First-principles data

## Pt$_3$Te$_8$ (No. 148)
optB88-vdW results
mean density of states in a window of roughly ±0.4 eV centred on E$_F$: 0.490 states/eV per atom

## chalcopyrite magnesium silicon arsenide, iron incorporated on the silicon sublattice (FeSi), 1 in 8
r2SCAN results
substitution energy E$_{sub}$: 1.7 eV